formula  case  theory  remark  participation of the named motion in the band [%]
a-Si₂N₂O with NH₂, OH and NH surface densities of 1.7, 3.4 and 3.4 nm⁻²  band of the symmetric Si-N stretch of NH bonded to two Si (one mode per cell), 1.2 nm² cell  r²SCAN+rVV10  one small patch, and a learned potential made the glass; less sure, as it couples to atoms that were held  37
hydroxylated bixbyite In2O3(111), with 3.4 bridging OH per nm²  band of the antisymmetric Hf-Cl stretch of Cl bonded to Hf (mixed with the skeletal bend at In bonded to six O; the higher in wavenumber of 2 such; one mode per cell) at the reacting site after the step O-H* + HfCl4 → O-HfCl3* + HCl, 1.8 nm² cell  r²SCAN+rVV10  the product may have lower forms; less sure, as it couples to atoms that were held  43
AlN(0001) with three OH and one H₂O per four surface Al atoms (one adsorbate on each)  band of the wag of OH2 bonded to Al (the lower in wavenumber of 2 such; one mode per cell), 1.0 nm² cell  r²SCAN+rVV10  the slab has an unscreened polarization field; noisy force constants  72
β-Si₃N₄(0001) with surface densities of 6.0 nm⁻² for NH₂ and 6.0 nm⁻² for NH  band of the wag of NH2 bonded to Hf and Si (one mode per cell) at the reacting site after the step N-H* + Hf(NEtMe)4 → N-Hf(NEtMe)3* + HNEtMe, 1.5 nm² cell  r²SCAN+rVV10  the product may have lower forms  76
Si(100)-(2×1), with one OH and one H on each dimer, and every OH on the same side of the row  band of the antisymmetric deformation of CH3 bonded to N (the higher in wavenumber of 2 such; 3 modes per cell) at the reacting site after the step O-H* + Hf(NEtMe)4 → O-Hf(NEtMe)3* + HNEtMe, 1.2 nm² cell  r²SCAN+rVV10  the product may have lower forms  73
amorphous SiO₂ with 4.1 OH/nm²  band of the rock of CH3 bonded to C (mixed with the rock of CH3 bonded to N; the highest in wavenumber of 3 such; 3 modes per cell) at the reacting site before the step O-H* + O-Hf(NEtMe)3* → (O)2Hf(NEtMe)2* + HNEtMe (earlier: Hf(NEtMe)4 binds at O-H and loses NEtMe as HNEtMe), 1.5 nm² cell  r²SCAN+rVV10  one small patch, and a learned potential made the glass  44
OH/H-terminated Ge(100)-(2×1) (one of each per dimer, all OH on the same side of the dimer row)  band of the rock of CH3 bonded to N (the higher in wavenumber of 2 such; 3 modes per cell) at the reacting site after the step O-H* + Hf(NEtMe)4 → O-Hf(NEtMe)3* + HNEtMe, 1.3 nm² cell  r²SCAN+rVV10  the product may have lower forms  34
hydroxylated m-HfO₂(1̄11) (2.3 terminal OH and 2.3 μ-OH per nm²)  band of the skeletal bend at C bonded to two C and N (mixed with the skeletal bend at CH bonded to two C; the 2nd highest in wavenumber of 4 such; one mode per cell) at the reacting site after the step OH* + aniline → NHPh* + H2O, 1.3 nm² cell  r²SCAN+rVV10  the product may have lower forms  36
GaN(0001) with three NH₂ and one NH₃ per four surface Ga atoms (one adsorbate on each)  band of the wag of NH2 bonded to Ga (mixed with the torsion of NH3 bonded to Ga; the 2nd highest in wavenumber of 3 such; 3 modes per cell), 1.0 nm² cell  r²SCAN+rVV10  the slab has an unscreened polarization field  60
ZnS(110) (B3 structure) with a partially dissociated H₂S layer (1:1 with surface Zn, one-third present as SH + H)  band of the bend of SH bonded to Zn (mixed with the bend of SH bonded to three Zn; one mode per cell), 1.2 nm² cell  r²SCAN+rVV10  -  68
fluorinated rutile TiO2(110), with 5.2 terminal F and 5.2 bridging F per nm²  band of the skeletal bend at Ti bonded to two F and four O (mixed with the symmetric Ti-F stretch of F bonded to two Ti; motion of the slab's own bonds; 3 modes per cell), 1.1 nm² cell  r²SCAN+rVV10  one of several forms of this termination; less sure, as it couples to atoms that were held  49
hydroxyl-covered (0001) face of alpha-Al₂O₃ with 15.3 bridged OH groups/nm²  band of the symmetric Mo-F stretch of F bonded to Mo (mixed with the bend of OH bonded to two Al; one mode per cell) at the reacting site after the step O-MoF5* + H2O → O-MoF4(OH)* + HF (earlier: MoF6 binds at O-H and loses F as HF), 1.4 nm² cell  r²SCAN+rVV10  the product may have lower forms; less sure, as it couples to atoms that were held  47
hydroxylated β-Ga2O3(010), with 5.8 terminal OH and 5.8 bridging OH per nm²  band of the torsion of OH bonded to Ga (mixed with the skeletal bend at Ga bonded to four O; the lower in wavenumber of 2 such; 3 modes per cell), 1.4 nm² cell  r²SCAN+rVV10  noisy force constants; less sure, as it couples to atoms that were held  57
bare Ru(0001)  band of the umbrella of CH3 bonded to N (mixed with the antisymmetric deformation of CH3 bonded to N; 7 modes per cell) at the reacting site after the step Hf(NMe2)4 → Hf(NMe2)3* + NMe2*, 1.0 nm² cell  r²SCAN+rVV10  the product may have lower forms  78
OH-covered monoclinic ZrO₂(1̄11) (2.3 terminal OH nm⁻², 2.3 bridging OH nm⁻², 2.3 H₂O nm⁻²)  band of the bend of OH bonded to two Zr (the lower in wavenumber of 2 such; 3 modes per cell), 1.3 nm² cell  r²SCAN+rVV10  -  79
H-passivated Si₀.₅Ge₀.₅(100)-2×1 surface with one H atom per dimer atom  band of the bend of SiH bonded to Ge and two Si (mixed with the bend of SiH bonded to two Ge and Si; 2 modes per cell), 1.2 nm² cell  r²SCAN+rVV10  one random arrangement of the alloy  63